Simulation summary

| Compound | System | Method | Remark | ⁶⁷Zn quadrupole coupling constant (C_Q) [MHz] |
|---|---|---|---|---|
| amorphous InGaZnO4 of low density (5.53 g/cm³) | Zn atom (bonded to 4 O; 2.66 Å from the defect) at an O vacancy holding two H (charge +2; as one H on metal and a hydroxyl; the missing O was bonded to 4 In; nearest metals In at 2.3 Å, In at 2.3 Å, In at 2.3 Å, In at 2.6 Å and Ga at 3.6 Å) | HSE06 on r2SCAN geometries | such values missed their lab check; a learned potential made the glass; the sign means little, as η is near 1 | -10.5 |